- orthorhombic Ti₇La₄Pb₄O₂₄ (010) (Cmce, No. 64): DFT (r2SCAN) γ_surf 0.8 J/m^2
- cubic MgAgSb (magnesium silver antimonide) (F-43m, No. 216), (110) surface plane: DFT (r2SCAN) γ_surf 0.7 J/m^2